Relaxed structures from a DFT study of an O vacancy holding one H in amorphous In-Si-Zn oxide (In:Si:Zn = 3:1:2)

They can include metastable forms and reference structures, such as a clean host or a free molecule. Learned potentials proposed many of the starting structures, and made any amorphous part.

A periodic cell (HIn30O84Si10Zn20, charge +1), relaxed in r2SCAN:
145
Lattice="12.1843 0 0 0 12.1843 0 0 0 12.1843" pbc="T T T"
In 10.195 5.035 0.015
Zn 9.913 10.867 0.208
In 6.619 3.676 0.47
Zn 6.719 9.61 0.452
O 10.552 7.037 0.646
In 3.646 11.396 0.745
O 5.797 11.362 0.708
Zn 3.502 2.33 0.782
In 3.646 8.108 0.774
O 0.822 2.446 0.927
O 1.545 10.915 1.041
O 8.419 10.051 1.187
O 1.587 8.35 1.341
In 0.55 0.468 1.424
O 7.325 7.521 1.362
O 10.672 0.1 1.464
O 5.438 2.226 1.483
O 8.374 1.299 1.577
Zn 9.165 8.187 1.575
O 1.365 5.577 1.859
O 2.862 0.857 1.979
Zn 6.529 0.716 2.083
O 3.533 3.965 2.114
O 3.944 6.616 2.115
In 0.229 3.86 2.249
O 10.499 4.748 2.158
In 12.095 7.449 2.153
O 3.893 9.707 2.248
O 7.024 4.395 2.447
Si 2.873 5.398 2.427
Si 9.665 0.857 2.507
O 10.67 9.004 2.517
Zn 7.204 6.296 2.805
In 1.816 10.126 3.036
Zn 8.127 10.604 2.953
O 10.277 2.207 3.183
In 5.243 3.256 3.411
Zn 8.441 3.308 3.405
O 6.519 11.589 3.536
Si 10.271 5.547 3.602
O 9.054 6.62 3.594
O 0.636 11.963 3.573
O 9.207 12.073 3.739
O 6.992 2.132 3.886
O 11.744 6.18 3.894
In 4.928 10.415 3.94
In 2.354 1.105 4
O 0.788 2.935 4.036
O 2.759 5.616 4.049
O 0.636 8.777 4.033
Zn 4.17 7.128 4.057
O 5.994 6.604 4.351
O 3.14 11.23 4.446
O 8.422 9.471 4.504
In 10.652 9.549 4.465
O 9.764 4.384 4.628
O 3.625 2.584 4.71
In 7.586 0.661 5.224
In 10.994 2.77 5.185
O 5.433 4.214 5.349
In 1.345 7.372 5.293
O 3.32 8.325 5.262
In 2.072 4.047 5.378
O 5.909 9.324 5.409
Zn 0.045 12.031 5.522
Si 6.063 5.66 5.677
Zn 8.844 6.903 5.664
O 10.458 7.981 5.803
Si 7.492 9.599 5.822
O 1.821 0.769 6.075
O 7.613 5.498 6.142
O 11.074 10.667 6.124
O 5.665 0.807 6.184
O 8.934 2.087 6.154
O 1.941 5.845 6.414
Zn 2.858 11.394 6.399
O 7.51 11.074 6.515
O 11.466 1.301 6.572
O 0.134 3.811 6.598
In 4.774 2.598 6.764
Zn 8.158 3.738 6.826
O 7.91 8.363 6.791
H 1.432 10.407 6.789
O 5.164 6.339 6.898
In 4.65 8.475 6.927
O 0.449 7.919 7.24
Si 11.019 7.65 7.286
O 2.902 3.44 7.366
O 10.495 6.145 7.387
In 1.094 2.121 7.561
O 4.025 10.533 7.625
O 6.436 3.575 7.892
In 5.735 11.75 7.864
Zn 10.467 10.542 7.95
In 10.069 1.671 8.106
In 2.836 5.653 8.152
In 1.651 9.336 8.198
O 9.384 3.708 8.412
In 11.417 4.693 8.449
Zn 5.998 5.377 8.488
O 10.449 8.544 8.543
O 3.186 7.961 8.574
O 5.926 8.964 8.592
O 4.912 1.427 8.72
O 8.24 0.942 8.839
In 7.969 8.463 8.889
O 8.771 10.498 8.924
O 11.333 12.079 8.886
O 1.743 0.797 9.093
O 11.872 2.727 9.144
Zn 6.685 2.273 9.275
O 1.151 5.359 9.356
O 7.296 6.374 9.409
O 4.311 5.213 9.484
Zn 8.662 4.996 9.666
Si 8.164 11.742 9.737
O 1.076 10.501 9.814
Si 0.524 12.069 9.772
Zn 3.402 1.585 9.921
O 6.529 11.501 9.88
In 4.486 9.03 9.992
O 10.377 5.806 10.171
In 10.547 7.868 10.767
Si 1.126 5.907 10.909
O 0.602 7.451 10.889
O 8.435 8.281 10.913
Si 3.931 4.845 11.037
O 6.958 2.144 11.194
In 12.162 2.647 11.204
O 3.37 3.329 11.165
O 8.88 12.027 11.155
O 0.291 0.498 11.259
Zn 5.857 0.498 11.409
O 2.731 5.948 11.43
O 3.913 0.707 11.533
O 3.173 9.604 11.47
In 7.018 6.769 11.581
O 11.142 9.695 11.56
O 0.24 4.796 11.714
O 8.092 4.926 11.725
O 5.463 8.286 11.723
Zn 8.85 1.665 11.844
O 10.214 2.966 11.803
In 0.982 9.464 11.766
O 5.289 5.158 11.877

A periodic cell (HIn30O84Si10Zn20, charge +1), relaxed in HSE06:
145
Lattice="12.1843 0 0 0 12.1843 0 0 0 12.1843" pbc="T T T"
In 10.186 5.031 0.016
Zn 9.904 10.86 0.211
In 6.602 3.682 0.459
Zn 6.713 9.601 0.479
O 10.555 7.025 0.656
O 5.78 11.347 0.704
In 3.641 11.405 0.748
Zn 3.529 2.327 0.778
In 3.633 8.13 0.809
O 0.758 2.437 0.934
O 1.549 10.923 1.038
O 8.42 10.039 1.208
In 0.548 0.467 1.43
O 7.327 7.514 1.353
O 1.571 8.363 1.352
O 10.677 0.087 1.484
O 5.448 2.227 1.485
O 8.386 1.289 1.577
Zn 9.17 8.18 1.586
O 1.382 5.564 1.855
O 2.852 0.865 1.974
Zn 6.54 0.728 2.106
O 3.564 3.974 2.103
O 10.494 4.722 2.144
O 3.936 6.625 2.115
In 0.237 3.874 2.245
In 12.093 7.453 2.153
O 3.882 9.723 2.258
O 7.017 4.381 2.433
Si 2.887 5.392 2.421
Si 9.667 0.851 2.515
O 10.677 8.987 2.549
Zn 7.198 6.281 2.79
In 1.81 10.142 3.033
Zn 8.134 10.603 2.977
O 10.269 2.196 3.199
In 5.249 3.255 3.41
Zn 8.445 3.293 3.385
O 6.507 11.574 3.538
Si 10.266 5.54 3.576
O 9.049 6.608 3.579
O 0.655 11.976 3.562
O 9.193 12.082 3.748
O 6.986 2.121 3.87
O 11.731 6.182 3.852
In 4.925 10.409 3.949
In 2.365 1.108 3.997
O 0.781 2.961 4.033
O 2.778 5.595 4.041
O 0.663 8.783 4.047
Zn 4.171 7.094 4.076
O 6 6.588 4.345
O 3.146 11.237 4.432
O 8.436 9.467 4.526
In 10.664 9.514 4.488
O 9.773 4.386 4.613
O 3.622 2.592 4.697
In 7.589 0.679 5.225
In 11.004 2.795 5.179
O 5.45 4.21 5.35
In 1.384 7.421 5.329
O 3.345 8.324 5.273
In 2.07 4.052 5.369
O 5.916 9.315 5.399
Zn 0.032 12.043 5.506
Zn 8.829 6.925 5.644
Si 6.074 5.659 5.676
O 10.46 7.96 5.824
Si 7.488 9.61 5.827
O 1.812 0.768 6.064
O 7.62 5.506 6.14
O 11.089 10.658 6.113
O 5.696 0.861 6.2
O 8.929 2.098 6.154
O 1.967 5.857 6.393
Zn 2.857 11.392 6.384
O 7.485 11.088 6.503
O 11.456 1.32 6.554
O 0.15 3.807 6.604
In 4.783 2.626 6.771
Zn 8.154 3.745 6.843
O 7.908 8.386 6.808
H 1.436 10.389 6.801
O 5.178 6.35 6.884
In 4.662 8.487 6.938
O 0.457 7.934 7.244
O 2.898 3.441 7.345
Si 11.031 7.645 7.305
O 10.532 6.142 7.42
In 1.088 2.113 7.546
O 4.067 10.547 7.573
O 6.433 3.593 7.91
Zn 10.476 10.536 7.948
In 5.725 11.784 7.852
In 10.075 1.687 8.09
In 2.8 5.62 8.149
In 1.645 9.343 8.218
O 9.395 3.714 8.415
In 11.417 4.678 8.461
Zn 5.98 5.401 8.488
O 3.174 7.979 8.57
O 10.47 8.547 8.553
O 5.9 8.923 8.63
O 4.904 1.441 8.713
O 8.273 0.957 8.843
In 7.949 8.475 8.898
O 8.765 10.501 8.909
O 11.341 12.082 8.868
O 1.739 0.799 9.079
O 11.877 2.721 9.14
Zn 6.683 2.265 9.274
O 1.133 5.364 9.356
O 7.29 6.377 9.419
O 4.283 5.223 9.47
Zn 8.669 5.013 9.669
Si 8.173 11.751 9.72
O 1.073 10.509 9.819
O 6.539 11.533 9.842
Si 0.522 12.078 9.762
Zn 3.399 1.577 9.924
In 4.465 8.949 10.021
O 10.378 5.809 10.19
In 10.548 7.861 10.778
Si 1.114 5.898 10.914
O 0.6 7.442 10.906
O 8.442 8.271 10.899
Si 3.92 4.839 11.024
O 8.873 12.014 11.146
O 0.287 0.508 11.244
O 6.948 2.145 11.2
In 12.127 2.639 11.206
O 3.375 3.322 11.154
Zn 5.861 0.479 11.407
O 2.718 5.928 11.421
O 3.915 0.698 11.534
O 3.164 9.578 11.478
In 7.026 6.772 11.581
O 11.145 9.674 11.582
O 0.233 4.782 11.708
O 8.084 4.935 11.738
O 5.449 8.262 11.747
Zn 8.836 1.656 11.841
O 10.187 2.975 11.765
O 5.284 5.147 11.848
In 0.979 9.464 11.773

A periodic cell (HIn30O84Si10Zn20, net moment 1 μB), relaxed in r2SCAN:
145
Lattice="12.1843 0 0 0 12.1843 0 0 0 12.1843" pbc="T T T"
In 10.019 4.984 0.028
Zn 9.832 10.866 0.22
O 5.638 10.964 0.173
In 6.357 3.708 0.363
Zn 3.36 2.242 0.675
O 10.53 6.928 0.732
In 3.57 8.047 0.658
In 3.542 11.349 0.745
Zn 6.763 9.399 0.789
O 0.803 2.477 0.963
O 1.442 10.903 1.029
O 5.469 1.962 1.235
O 8.485 10.012 1.346
O 7.362 7.514 1.364
O 1.532 8.323 1.35
O 10.607 0.102 1.457
In 0.503 0.486 1.466
O 8.466 1.623 1.684
O 3.682 3.894 1.683
Zn 9.233 8.124 1.738
O 2.788 0.827 1.97
O 9.405 4.556 2.035
O 1.482 5.489 2.017
O 3.965 6.61 2.034
O 3.838 9.7 2.14
In 12.169 7.276 2.219
O 6.553 4.472 2.346
Si 3.063 5.269 2.251
Zn 6.533 0.882 2.374
In 0.198 3.819 2.368
Si 9.783 1.034 2.513
O 10.821 8.862 2.613
Zn 6.996 6.342 2.796
Zn 8.143 3.326 2.942
In 1.755 10.047 3.002
O 10.747 2.215 3.091
Zn 8.22 10.753 3.052
O 11.441 5.566 3.29
O 6.398 11.43 3.315
Si 9.825 5.344 3.401
In 5.073 3.405 3.485
O 8.922 6.666 3.643
O 0.586 11.915 3.576
O 9.165 0.179 3.766
O 6.869 2.188 3.848
O 3.364 5.081 3.858
In 2.352 1.064 4.032
In 4.854 10.178 3.963
O 0.9 2.959 4.137
O 0.787 8.64 4.183
Zn 3.971 6.883 4.268
O 5.938 6.624 4.385
O 3.117 11.209 4.36
O 9.521 4.276 4.579
In 10.849 9.441 4.554
O 8.642 9.628 4.554
O 3.672 2.496 4.732
O 3.665 8.555 5.095
In 10.977 2.926 5.202
In 7.678 0.845 5.288
In 2.093 4.19 5.35
O 5.507 4.234 5.449
O 6.104 9.455 5.469
Zn 12.167 12.09 5.52
Si 6.115 5.707 5.715
Zn 8.932 6.906 5.715
O 10.649 7.847 5.831
Si 7.675 9.736 5.85
O 2.356 6.164 5.992
In 1.696 8.2 6.025
O 1.788 0.709 6.089
O 5.799 0.971 6.19
O 8.969 2.179 6.237
O 7.657 5.556 6.166
O 11.15 10.645 6.187
Zn 2.66 11.202 6.275
O 11.476 1.418 6.538
O 7.665 11.223 6.526
O 0.119 4.001 6.61
In 4.751 2.684 6.79
O 8.081 8.472 6.788
H 1.56 10.019 6.753
Zn 8.138 3.819 6.886
O 5.268 6.445 6.908
In 4.877 8.537 6.986
O 2.813 3.512 7.264
Si 11.032 7.502 7.378
In 1.104 2.185 7.507
O 10.204 6.119 7.491
O 0.446 7.427 7.538
O 4.076 10.652 7.475
In 5.783 11.846 7.771
O 6.407 3.664 7.976
In 2.463 5.947 8.023
O 3.044 8.046 8.014
Zn 10.567 10.473 8.039
In 10.089 1.684 8.129
O 9.342 3.682 8.487
In 11.303 4.7 8.484
Zn 5.798 5.448 8.553
O 10.432 8.503 8.559
O 4.872 1.469 8.666
O 6.016 9.095 8.69
O 8.263 0.974 8.873
In 8.041 8.454 8.873
O 11.288 12.134 8.896
O 1.722 0.804 9.047
O 8.827 10.522 9.01
O 11.887 2.744 9.125
In 2.759 9.824 9.063
Zn 6.671 2.281 9.257
O 4.001 5.305 9.292
O 1.032 5.317 9.407
O 7.223 6.41 9.366
Zn 8.548 5.015 9.631
O 0.988 10.562 9.825
O 6.519 11.593 9.802
Si 8.174 11.779 9.758
Si 0.489 12.137 9.768
Zn 3.376 1.586 9.872
O 10.279 5.787 10.221
In 5.267 9.886 10.494
Si 3.758 4.843 10.84
In 10.489 7.825 10.838
O 8.397 8.278 10.929
O 3.227 3.311 10.978
Si 1.016 5.896 10.951
O 0.502 7.431 10.957
O 6.935 2.172 11.159
In 12.173 2.707 11.209
O 8.765 12.056 11.241
O 0.279 0.578 11.255
O 3.057 9.513 11.34
O 2.62 5.917 11.44
O 3.805 0.681 11.525
In 6.956 6.775 11.521
O 5.173 5.14 11.586
O 11.046 9.681 11.583
Zn 5.798 0.676 11.714
O 10.201 2.957 11.739
O 7.929 4.901 11.663
Zn 8.79 1.732 11.844
O 0.156 4.811 11.81
O 5.455 8.236 11.8
In 0.873 9.446 11.786

A periodic cell (HIn30O84Si10Zn20, net moment 1 μB), relaxed in HSE06:
145
Lattice="12.1843 0 0 0 12.1843 0 0 0 12.1843" pbc="T T T"
In 9.996 4.977 0.031
O 5.621 10.956 0.145
Zn 9.836 10.861 0.221
In 6.338 3.716 0.341
Zn 3.403 2.237 0.688
O 10.509 6.915 0.721
In 3.57 8.065 0.674
In 3.529 11.344 0.73
Zn 6.759 9.414 0.794
O 0.733 2.466 0.981
O 1.436 10.903 1.029
O 5.484 1.962 1.218
O 7.351 7.517 1.355
O 1.525 8.326 1.359
O 8.491 10.006 1.351
O 10.612 0.092 1.482
In 0.504 0.482 1.479
O 8.477 1.609 1.687
O 3.693 3.893 1.727
Zn 9.227 8.123 1.739
O 2.781 0.825 1.96
O 9.415 4.543 2.047
O 1.485 5.474 1.984
O 3.95 6.611 2.034
O 3.826 9.707 2.139
In 12.15 7.262 2.151
O 6.555 4.453 2.329
Si 3.054 5.268 2.267
Zn 6.532 0.885 2.387
In 0.223 3.818 2.39
Si 9.785 1.025 2.53
O 10.827 8.819 2.635
Zn 7.024 6.321 2.78
Zn 8.146 3.307 2.906
In 1.752 10.064 2.999
O 10.733 2.201 3.126
Zn 8.214 10.744 3.062
O 6.372 11.382 3.233
O 11.456 5.573 3.251
Si 9.847 5.337 3.402
In 5.088 3.414 3.491
O 8.932 6.648 3.636
O 0.609 11.934 3.564
O 9.139 0.177 3.772
O 6.879 2.186 3.852
O 3.313 5.118 3.881
In 2.366 1.068 4.028
In 4.851 10.18 3.958
O 0.905 2.991 4.162
Zn 4.01 6.905 4.22
O 0.8 8.699 4.212
O 3.129 11.212 4.348
O 5.955 6.611 4.368
O 9.584 4.302 4.606
In 10.858 9.404 4.564
O 8.647 9.62 4.559
O 3.695 2.486 4.698
O 3.676 8.547 5.099
In 11.002 2.935 5.216
In 7.704 0.873 5.309
In 2.099 4.205 5.394
O 5.494 4.247 5.447
O 6.105 9.451 5.455
Zn 12.161 12.088 5.508
Si 6.12 5.712 5.71
Zn 8.935 6.902 5.713
O 10.652 7.829 5.848
Si 7.672 9.736 5.843
In 1.714 8.21 6.011
O 1.776 0.697 6.068
O 2.334 6.162 6.064
O 5.835 0.996 6.206
O 7.659 5.55 6.153
O 11.149 10.637 6.164
O 8.98 2.194 6.25
Zn 2.674 11.205 6.26
O 11.47 1.417 6.54
O 7.648 11.226 6.504
O 0.127 3.981 6.638
In 4.758 2.682 6.785
O 8.079 8.48 6.789
H 1.579 10.017 6.778
Zn 8.135 3.825 6.906
O 5.291 6.471 6.895
In 4.885 8.549 6.986
O 2.82 3.418 7.233
Si 11.048 7.504 7.394
In 1.1 2.161 7.5
O 10.248 6.114 7.517
O 0.464 7.482 7.545
O 4.098 10.669 7.463
In 5.785 11.861 7.766
O 6.394 3.673 7.978
O 3.063 8.097 8.035
Zn 10.575 10.47 8.024
In 10.097 1.693 8.133
In 2.41 6.065 8.086
O 9.342 3.683 8.5
In 11.302 4.676 8.498
Zn 5.771 5.46 8.547
O 10.436 8.501 8.564
O 4.881 1.461 8.666
O 6.011 9.078 8.698
O 8.282 0.973 8.871
In 8.031 8.46 8.867
O 11.295 12.13 8.89
O 1.72 0.801 9.042
O 8.828 10.521 8.991
O 11.881 2.729 9.136
In 2.776 9.877 9.063
Zn 6.673 2.274 9.246
O 3.959 5.309 9.276
O 1.003 5.334 9.413
O 7.206 6.411 9.369
Zn 8.55 5.038 9.633
Si 8.181 11.774 9.743
O 1.003 10.574 9.833
O 6.53 11.584 9.778
Si 0.488 12.143 9.766
Zn 3.378 1.584 9.868
O 10.275 5.785 10.238
In 5.265 9.878 10.487
Si 3.741 4.837 10.825
In 10.486 7.818 10.836
O 8.402 8.268 10.905
O 3.24 3.303 10.978
Si 0.995 5.878 10.967
O 0.491 7.414 10.991
O 0.272 0.584 11.246
O 6.928 2.178 11.153
In 12.127 2.691 11.224
O 8.768 12.042 11.227
O 2.599 5.894 11.431
O 3.044 9.507 11.359
O 3.801 0.674 11.524
In 6.955 6.793 11.514
O 5.158 5.134 11.562
O 11.055 9.655 11.604
Zn 5.789 0.675 11.698
O 10.163 2.965 11.719
O 7.909 4.921 11.679
Zn 8.772 1.716 11.845
O 0.137 4.788 11.807
O 5.447 8.239 11.8
In 0.878 9.444 11.786

A periodic cell (HIn30O84Si10Zn20, charge -1), relaxed in r2SCAN:
145
Lattice="12.1843 0 0 0 12.1843 0 0 0 12.1843" pbc="T T T"
In 9.965 4.969 0.038
Zn 9.892 10.858 0.237
In 6.305 3.741 0.329
Zn 3.424 2.243 0.654
O 10.46 6.911 0.715
Zn 6.769 9.57 0.709
O 5.778 11.315 0.676
In 3.655 8.146 0.791
In 3.59 11.367 0.81
O 0.746 2.492 0.966
O 1.445 10.924 1.099
O 5.42 2.093 1.35
O 8.511 10.028 1.349
O 10.636 0.106 1.449
O 7.33 7.56 1.354
In 0.52 0.504 1.48
O 1.553 8.353 1.473
O 8.462 1.543 1.651
O 3.617 3.92 1.655
Zn 9.203 8.135 1.77
O 2.778 0.877 1.961
O 1.465 5.526 1.972
O 3.999 6.599 2.017
O 9.38 4.513 2.081
In 12.128 7.247 2.079
Zn 6.463 0.722 2.204
Si 3.038 5.29 2.239
O 6.535 4.505 2.302
O 3.908 9.726 2.254
In 0.198 3.844 2.365
Si 9.793 1.017 2.505
O 10.834 8.806 2.636
Zn 8.077 3.268 2.795
Zn 7.006 6.347 2.764
In 1.773 10.064 3.037
O 10.707 2.234 3.088
Zn 8.229 10.75 3.058
O 11.428 5.582 3.22
In 5.082 3.318 3.388
Si 9.824 5.332 3.427
O 8.91 6.652 3.635
O 6.488 11.528 3.566
O 0.571 11.971 3.602
O 9.223 0.147 3.761
O 6.875 2.153 3.753
O 3.312 5.125 3.847
In 2.31 1.106 4.016
O 0.875 2.984 4.142
In 4.889 10.248 4.067
Zn 4.019 6.909 4.184
O 3.114 11.266 4.339
O 5.945 6.572 4.353
O 0.792 8.83 4.352
O 8.71 9.621 4.54
In 10.874 9.415 4.583
O 3.656 2.513 4.696
O 9.632 4.374 4.704
O 3.655 8.542 5.053
In 7.625 0.786 5.171
In 10.976 2.9 5.209
O 6.201 9.257 5.342
In 2.123 4.166 5.361
O 5.52 4.173 5.391
Zn 12.152 12.079 5.528
Si 6.107 5.649 5.676
Zn 8.976 6.815 5.735
O 10.689 7.795 5.833
Si 7.712 9.663 5.815
O 2.296 6.116 6.026
In 1.739 8.163 6.044
O 1.768 0.754 6.087
O 5.846 1.016 6.213
O 8.923 2.118 6.207
O 7.64 5.515 6.17
O 11.171 10.626 6.227
Zn 2.718 11.305 6.248
O 7.622 11.152 6.487
O 11.447 1.396 6.559
O 0.115 3.971 6.649
In 4.751 2.673 6.777
Zn 8.096 3.754 6.848
O 8.168 8.431 6.769
O 5.244 6.388 6.858
In 4.915 8.495 6.903
H 1.656 10.196 7.012
O 4.299 10.641 7.098
O 2.825 3.457 7.273
Si 11.048 7.498 7.394
In 1.078 2.183 7.533
O 10.21 6.121 7.526
O 0.462 7.458 7.577
In 5.866 11.827 7.75
O 3.042 8.076 7.902
O 6.371 3.664 7.984
In 10.022 1.641 8.109
In 2.416 6 8.053
Zn 10.568 10.464 8.057
O 9.293 3.648 8.476
In 11.271 4.662 8.495
Zn 5.78 5.464 8.529
O 10.451 8.5 8.575
O 6.057 9.031 8.585
O 4.893 1.397 8.679
In 2.73 10.031 8.779
O 8.184 0.91 8.88
In 8.051 8.427 8.854
O 11.263 12.123 8.928
O 8.806 10.5 8.998
O 1.702 0.782 9.058
O 11.844 2.716 9.146
Zn 6.646 2.28 9.255
O 3.979 5.353 9.283
O 0.993 5.317 9.425
O 7.202 6.406 9.373
Zn 8.525 5.01 9.624
Si 8.148 11.719 9.793
Si 0.468 12.117 9.8
Zn 3.38 1.541 9.866
O 0.992 10.56 9.879
O 6.495 11.492 9.92
O 10.264 5.761 10.226
In 4.993 9.793 10.244
Si 3.761 4.857 10.826
In 10.517 7.819 10.836
O 3.323 3.297 10.945
O 8.446 8.269 10.901
Si 0.996 5.863 10.981
O 0.505 7.405 11.053
O 6.896 2.167 11.168
In 12.106 2.688 11.225
O 8.8 12.027 11.239
O 0.263 0.578 11.277
O 2.591 5.86 11.447
O 3.831 0.665 11.525
In 6.963 6.845 11.526
Zn 5.806 0.595 11.561
O 5.165 5.217 11.57
O 3.097 9.591 11.621
O 11.103 9.646 11.645
O 10.133 2.953 11.727
O 7.895 4.925 11.662
Zn 8.749 1.698 11.843
O 0.112 4.79 11.828
O 5.534 8.443 11.766
In 0.952 9.465 11.819

A periodic cell (HIn30O84Si10Zn20, charge -1), relaxed in HSE06:
145
Lattice="12.1843 0 0 0 12.1843 0 0 0 12.1843" pbc="T T T"
In 9.948 4.962 0.033
Zn 9.892 10.85 0.244
In 6.306 3.748 0.313
Zn 3.458 2.252 0.664
O 10.443 6.899 0.703
Zn 6.769 9.588 0.702
O 5.78 11.343 0.699
In 3.657 8.171 0.818
In 3.589 11.376 0.811
O 0.682 2.484 0.977
O 1.451 10.933 1.107
O 7.326 7.554 1.339
O 5.429 2.117 1.355
O 8.511 10.018 1.361
O 10.643 0.096 1.465
In 0.522 0.505 1.491
O 1.55 8.369 1.509
O 8.474 1.525 1.652
O 3.611 3.917 1.737
Zn 9.203 8.13 1.78
O 1.46 5.523 1.902
O 2.775 0.885 1.952
O 3.99 6.599 2.002
In 12.118 7.235 2.01
O 9.404 4.499 2.082
Zn 6.466 0.711 2.187
O 6.555 4.485 2.285
Si 3.015 5.304 2.258
O 3.914 9.741 2.265
In 0.229 3.85 2.377
Si 9.797 1.004 2.518
Zn 7.039 6.322 2.746
O 10.851 8.763 2.665
Zn 8.093 3.249 2.776
In 1.775 10.088 3.044
O 10.693 2.219 3.116
Zn 8.228 10.74 3.075
O 11.449 5.587 3.185
In 5.107 3.295 3.369
Si 9.854 5.325 3.417
O 8.927 6.633 3.623
O 6.486 11.524 3.568
O 0.594 11.996 3.589
O 6.886 2.144 3.748
O 9.215 0.136 3.764
O 3.199 5.223 3.874
In 2.317 1.12 4.01
Zn 4.066 6.946 4.126
In 4.894 10.266 4.074
O 0.878 3.009 4.154
O 5.964 6.563 4.33
O 3.131 11.282 4.329
O 0.813 8.934 4.424
O 8.712 9.606 4.548
In 10.877 9.389 4.598
O 3.661 2.528 4.658
O 9.691 4.394 4.713
O 3.659 8.536 5.058
In 7.63 0.788 5.168
In 10.997 2.9 5.211
O 6.198 9.249 5.327
In 2.132 4.167 5.393
O 5.496 4.186 5.369
Zn 12.149 12.074 5.519
Si 6.108 5.649 5.658
Zn 8.985 6.798 5.734
O 10.69 7.783 5.847
Si 7.705 9.655 5.812
In 1.759 8.127 6.028
O 1.754 0.751 6.065
O 7.639 5.496 6.142
O 2.255 6.088 6.119
O 5.866 1.035 6.22
O 8.918 2.111 6.207
O 11.144 10.634 6.209
Zn 2.745 11.328 6.239
O 7.601 11.144 6.474
O 11.438 1.395 6.558
O 0.118 3.943 6.667
In 4.759 2.675 6.763
O 5.262 6.403 6.837
O 8.16 8.427 6.769
Zn 8.088 3.744 6.852
In 4.919 8.504 6.895
H 1.666 10.261 7.088
O 4.327 10.649 7.081
O 2.833 3.368 7.247
Si 11.058 7.509 7.407
In 1.071 2.159 7.527
O 10.252 6.12 7.543
O 0.47 7.533 7.586
In 5.865 11.839 7.74
O 3.048 8.107 7.896
O 6.359 3.664 7.977
Zn 10.568 10.466 8.047
In 10.023 1.647 8.1
In 2.391 6.085 8.125
O 9.297 3.649 8.471
In 11.275 4.641 8.495
Zn 5.769 5.471 8.512
O 10.444 8.5 8.581
O 6.046 8.989 8.59
O 4.902 1.385 8.679
In 8.042 8.429 8.847
In 2.709 10.058 8.764
O 8.201 0.909 8.886
O 11.265 12.121 8.928
O 8.797 10.498 8.981
O 1.697 0.775 9.056
Zn 6.644 2.271 9.245
O 11.841 2.707 9.152
O 3.961 5.342 9.277
O 0.964 5.346 9.427
O 7.192 6.403 9.374
Zn 8.537 5.029 9.62
Si 8.146 11.713 9.781
Si 0.464 12.12 9.803
Zn 3.382 1.53 9.863
O 0.995 10.569 9.907
O 6.496 11.48 9.895
O 10.266 5.76 10.235
In 4.963 9.763 10.212
Si 3.755 4.846 10.821
In 10.517 7.812 10.836
O 8.454 8.259 10.877
O 3.34 3.286 10.958
Si 0.979 5.847 10.995
O 0.501 7.389 11.104
O 6.886 2.166 11.166
In 12.06 2.672 11.233
O 8.789 12.004 11.232
O 0.253 0.586 11.273
O 2.577 5.834 11.43
Zn 5.803 0.572 11.522
O 3.837 0.655 11.524
In 6.969 6.861 11.518
O 5.154 5.208 11.564
O 10.095 2.957 11.701
O 7.884 4.943 11.667
O 3.091 9.589 11.651
O 11.111 9.617 11.676
Zn 8.734 1.678 11.842
O 0.093 4.764 11.815
O 5.536 8.464 11.758
In 0.957 9.473 11.837
